Calculated properties

- a-InGaZnO4 model prepared by cooling at 270 K/ps, O atom (bonded to 3 Ga; 2.19 Å from the defect) at an O vacancy holding two H (charge +2; as one H on metal and a hydroxyl; the missing O was bonded to 2 In and 2 Ga; nearest metals Ga at 1.8 Å, In at 2.0 Å, Ga at 2.4 Å, In at 2.6 Å and In at 3.7 Å): r2SCAN (remark: such values missed their lab check; a learned potential made the glass) C_Q (e²qQ/h) of ¹⁷O 5.77 MHz, quadrupolar asymmetry parameter η_Q 0.34